| formula | space group | case | method | remark | result |
|---|---|---|---|---|---|
| Si0.5Ge0.5(100)-p(2×2) (clean, asymmetric-dimer model) | - | Si atom (bonded to 3 H and N; one of 3 alike) of intact adsorbed trisilylamine, adsorbate coverage of 0.82 per nm² | PBEsol ΔSCF on r2SCAN+rVV10 geometries | its lab check passed, but had no case like this; one random arrangement of the alloy; at best metastable, as a reacted form is lower | core-level Si 2p3/2 binding energy (from the vacuum level of the adsorbate-free surface, calibrated to one measured line) 106.44 eV; core-level Si 2p3/2 binding-energy shift (relative to the substrate's own line) 2.15 eV |
| In-Zn-O in the amorphous phase (In:Zn at. ratio 5:1) | - | In atom (with a share of the trapped electrons; neighbours O at 2.10, 2.19 and 2.26 Å; nearest metal In at 3.26 Å; 1.86 Å from the defect) at an O vacancy (charge 0; the missing O was bonded to 4 In; nearest metals In at 1.9 Å, In at 2.3 Å, In at 2.5 Å, In at 2.7 Å and Zn at 3.1 Å) | r²SCAN | a learned potential made the glass; it may ionize in a larger cell | gain of s electrons in the atom's sphere (relative to the same atom without the defect) 0.16 |
| α-Al2O3 | R-3c | C on O's site next to C on O's site, charge -1, spin 1/2, about C1 symmetry, nucleus: C with 1 C at 1.59 Å and 3 Al at 1.94 to 1.99 Å, part of the defect and with the most spin | PBEsol on HSE06 geometries | - | isotropic ¹³C hyperfine coupling a 37.6 MHz; axial ¹³C hyperfine coupling b (A∥ = a + 2b) 44.4 MHz; net spin on the atom (in its Voronoi cell) 0.473 electrons |
| reaction chd* → cyclo[CH2CHCHCHCHCH]* + H* on Ru(0001) precovered with 1.3 dmpd per nm² | - | 1.59 nm² cell, chd: 1,3-cyclohexadiene, dmpd: 2,4-dimethylpentadienyl | harmonic transition-state theory on r2SCAN+rVV10//rev-vdW-DF2 | the same calculation in rev-vdW-DF2 missed its lab check on clean surfaces' barriers; may be too fast, as any rise to the separated fragments isn't counted | log10 of the forward rate constant in s⁻¹ (200 °C) 11.9; log10 of the forward rate constant in s⁻¹ (300 °C) 12.1; log10 of the forward rate constant in s⁻¹ (400 °C) 12.2 |
| the gas-phase ligand exchange W(CH3)3Cl3 + Al(CH3)3 → W(CH3)4Cl2 + Al(CH3)2Cl | - | - | r2SCAN-D4//ωB97X-D3(BJ) | not checked against measurements | reaction enthalpy at 298 K -54.0 kJ/mol |
| aqueous cleavage of the Si-Si bond of Si(OH)3-SiH2PH2 (a cluster model of phosphorus-doped silicon) by water | - | in neat water with 3 additional explicit waters, associative route | ωB97M-V/SMD//B3LYP-D4 | this method missed its lab check | electronic energy of the reactant complex relative to the separated reactants -38.7 kJ/mol; electronic energy of the first transition state relative to the separated reactants (Si-O forms) -0.2 kJ/mol; electronic energy of the first intermediate relative to the separated reactants (adduct) -1.7 kJ/mol; electronic energy of the second transition state relative to the separated reactants (Si-Si breaks and H transfer) 37.9 kJ/mol; electronic energy of the second intermediate relative to the separated reactants (with the bond broken and a new group on the center) 15.4 kJ/mol; electronic energy of the third transition state relative to the separated reactants (2 H transfers) 21.8 kJ/mol |
| β-Si3N4(0001) slab functionalized with F (6.0 nm⁻²) and NH (6.0 nm⁻²), with HF subsequently adsorbed at 2.7 nm⁻² | - | reaction HF(g) → HF(surface, split or whole), 1.50 nm² supercell | RPBE//r2SCAN+rVV10 | not checked against measurements; a rebuilt layer, which a real surface needn't reach | mean reaction energy (from 1.3 per nm² up to this coverage) -0.65 eV |
| trisilylamine adsorbed on chlorinated rutile TiO2(110), with 2.6 terminal Cl and 2.6 bridging Cl per nm² | - | coverage 0.87 per nm², intact | ωB97M-V//r2SCAN+rVV10 | not checked against measurements; depends on the slab's thickness; at best metastable, as a reacted form is lower in r2SCAN+rVV10 | adsorption energy (negative if bound) -1.07 eV |
| Ni(CH2CHCH2)* → Ni* + CH2CHCH2* on the Al-terminated (100) surface of NiAl | - | - | harmonic transition-state theory on optB88-vdW//rev-vdW-DF2 | the same calculation in rev-vdW-DF2 missed its lab check on barriers | log10 of the forward rate constant in s⁻¹ (200 °C) 5.8; log10 of the forward rate constant in s⁻¹ (300 °C) 7.1; log10 of the forward rate constant in s⁻¹ (400 °C) 7.9; log10 of the backward rate constant in s⁻¹ (300 °C, per site at unit coverages) 5.1 |
| HF2⁻/NH4⁺ attack on the Si–N bond of Si(OSiH3)2(NH2)–NHSiH3 (SiON cluster model) in water | - | 3 additional explicit water molecules, 1 M preassociated etchant, associative pathway | r2SCAN-D4/SMD//B3LYP-D4 | this method missed its lab check; probably overstates the barrier, as another protonated group would leave first; ωB97M-V's Si-N barriers are far below those from measured etch rates | Gibbs energy barrier at 25 °C (largest rise from the reactants or any minimum reached first) 35.3 kJ/mol; log10 of the Eyring rate per bond in s⁻¹ (25 °C, 1 mol/L of preassociated etchant) 6.6 |
| SiO2(101) (α-cristobalite, 4.9 single silanols/nm²) | - | band of the antisymmetric Si-O stretch of O bonded to C and Si (mixed with the O-C stretch of CH3 bonded to O; one mode per cell) at the reacting site after the step O-H* + SiPh(OMe)3 → O-SiPh(OMe)2* + MeOH, 1.6 nm² surface cell | GGA-PBEsol | another conformer than in r2SCAN+rVV10; the product may have lower forms | mean length of the stretching bonds 1.651 Å |
| V_Ga–H complex near the a-HfO2/a-InGaZnO4 interface | - | 1.0 Å deep in a-InGaZnO4, measured from interface 1 | HSE | one site in one model; this method missed its lab check | isotropic O-17 hyperfine coupling of the atom with the most spin (charge state +3) -52.4 MHz |
| PtAl2 | Fm-3m | Ag(Pt) | r²SCAN | not checked against measurements | solution energy (against bulk Ag and bulk Pt) 2.79 eV |
| NbSi2 | P6222 | W migration by the interstitial mechanism | RPBE on r2SCAN geometries | not checked against measurements | migration barrier (in all three dimensions) 0.82 eV; solution energy at the highest saddle (against bulk W) 5.78 eV |
| amorphous phase of In-Ga-Zn-O with 1:3:2 cation stoichiometry | - | O atom (bonded to 1 In and 2 Ga; 3.55 Å from the defect) at interstitial H (charge +1; as a hydroxyl; nearest metals Zn at 2.2 Å, Zn at 2.4 Å, In at 2.6 Å, Zn at 2.6 Å and Ga at 2.9 Å) | LAK on r2SCAN geometries | such values missed their lab check; a learned potential made the glass | quadrupole coupling C_Q of ¹⁷O 4.54 MHz |
| amorphous phase of In-Ga-Zn-O with 1:3:6 cation stoichiometry | - | Zn atom (neighbours O at 1.95, 1.98 and 2.08 Å; H at 1.76 Å; nearest metal Zn at 2.82 Å; 1.76 Å from the defect) at an O vacancy holding one H (charge 0; as H on metal; the missing O was bonded to 1 Ga and 3 Zn; nearest metals Zn at 1.8 Å, Zn at 2.0 Å, Ga at 2.2 Å, Zn at 2.5 Å and Zn at 3.2 Å) | r²SCAN | a learned potential made the glass; this form is never the stable one in HSE06 | net s spin on the atom (in its PAW sphere) 0.005 electrons; net p spin on the atom (in its PAW sphere) 0.008 electrons; net d spin on the atom (in its PAW sphere) 0.003 electrons |